First-principles data

Calculations on tetragonal Co₂DySi₂ [I4/mmm] with r²SCAN yield a B0 of 160 GPa.
Calculations on Ba2Ag5BiS6 [C2/m] with r²SCAN yield a B0 of 56 GPa.
With r²SCAN+U, we obtain for trigonal PuScRbCl₆ [P-31c] a local magnetic moment on Sc of 0.16 Bohr magnetons and a local magnetic moment on Pu of 5.32 Bohr magnetons.
With r²SCAN, we obtain for MoSb2Se [P21/c] an average Mo Bader charge of 0.73 e, an average Sb Bader charge of -0.06 e and an average Se Bader charge of -0.62 e.
With r²SCAN, we obtain for orthorhombic Al₅Ag₅Ba₂ [Amm2] an imaginary part of the interband dielectric function at 0.5 eV of 70, an imaginary part of the interband dielectric function at 0.75 eV of 43, an imaginary part of the interband dielectric function at 1 eV of 27, an imaginary part of the interband dielectric function at 1.25 eV of 26, an imaginary part of the interband dielectric function at 1.5 eV of 27 and an imaginary part of the interband dielectric function at 2 eV of 23.
With r²SCAN, we obtain for Ba3Au2 [P-3m1] a calculated energy gap including spin-orbit interaction of 0.00 eV.
With r²SCAN, we obtain for Sc6BiSb3As2 [C2/m] a color coordinate L* of 71, a CIE a* of 2, a CIE b* of -3 and a CIELAB chroma C* of 4.
With HSE, we obtain for rhombohedral PaAc₃Rb₃Se₈ [R-3m] a calculated smallest direct band-gap energy Eg,dir of 2.22 eV.
With r²SCAN, we obtain for LaAu5Al2 [Immm] a spectral extent of optical hyperbolicity of 0.00 eV and an average interband contribution to Im(ε) in the 800–2500 nm range of 49.
Calculations on YPu3Te4 [Cmmm] with r²SCAN+rVV10 yield an atomic volume of 31 Å³/atom.
With r²SCAN, we obtain for orthorhombic Al₂ZnCa [Cmcm] a bare Drude plasma energy of 4.01 eV, a minimum unscreened plasma energy over polarizations of 2.72 eV, a lowest-energy plasmon of 13.22 eV, a Q_LSP (−ε′/ε″) at 633 nm of 0.08, a solar absorptance of an opaque sample of 38 % and a daylight transmission at 10 nm thickness of 17 %.
With r²SCAN, we obtain for tetragonal Pt₄PdMgAs [P4/mmm] an average Mg Bader charge of 1.66 e, an average Pd Bader charge of -0.29 e, an average Pt Bader charge of -0.46 e and an average As Bader charge of 0.46 e.